RPBE//rev-vdW-DF2 run on surface reaction SiI2N(C(CH3)(NCH3))(CH3)(ads) → SiIN(C(CH3)(NCH3))(CH3)(ads) + I(ads) on CoSi(100) (Co/Si termination) (remark: not checked against measurements; an adsorbate has partly split; close to its periodic image, so may depend on the cell's size) finished: ΔE_rxn (species adsorbed separately) = -0.67 eV
DD-PBE0 run on one H substituting for O in amorphous In-Sn-Zn oxide (In:Sn:Zn = 3:1:2), avg. over sites (remark: a learned potential made the glass; not checked against measurements; in r2SCAN it would probably ionise first at some sites) finished: lowest activation energy for one-step transfer of H from metal to oxygen forming OH, charge +1 = 1.16 eV, smallest activation energy for an elementary H jump between metal cations, charge state +1 = 1.48 eV